Simulation summary

TaNb4C5 (tantalum niobium carbide) in P-6m2 by DFT-PBE → mass per unit volume 8.757 g/cm3, mean NN distance 2.273 Å, cell parameter a 3.054 Å, lattice constant c 14.38 Å, mean distance between the carbon site and the 6 closest atoms 2.275 Å
BaAl2ZrO6 (barium aluminum zirconium oxide) in R32 by DFT-PBEsol (remark: doubtful) → CBM effective mass 1.09 m₀
Si2GeSn in P3m1, (0001) plane strained biaxially by -1.5% by DFT-r2SCAN → softest optical mode frequency at q = 0 (negative if unstable) 56.91 1/cm
NiPb3P4 in I-42m, +1% biaxial strain in the (100) plane by MACE-MPA-0 (machine-learned potential) → strain energy 0.293 meV atom⁻¹, half-trace of the in-plane stress tensor (compression negative) 0.179 GPa